A neutral P atom on N's site in H-terminated GaN(0001)-(2×2) with N adatoms (1.05 nm² surface cell) was studied in r²SCAN+rVV10, where its Bader charge of the P atom (in an adatom's place) equals -0.18 e, its Bader charge of the P atom in the second atomic layer equals -0.96 e, its q(P), Bader, 4th atomic layer equals -1.10 e and its q_Bader(P), sixth atomic layer equals -1.11 e.